First-principles data

AM05 run on BaBiCuS3 (space group P21/m, no. 11), +0.75% uniaxial strain parallel to [010] finished: theoretical smallest direct gap = 0.894 eV
GFN1-xTB (tight binding) run on C3Ge4Si5 (space group Cm, no. 8), at 4 GPa finished: density of states within about 0.4 eV of the Fermi level = 0.425 states/eV per atom